How well do first-principles methods describe Li2MnZrF8 (I-4)?

Lattice constant c. Calculations give 10.43 Å with PBE+U. In the lab it is 10.327 Å (Li2CaUF8 type, tetragonal).

Lattice constant a. Calculations give 5.104 Å with PBE+U. Measurements give 5.052 Å (Li2CaUF8 type, tetragonal).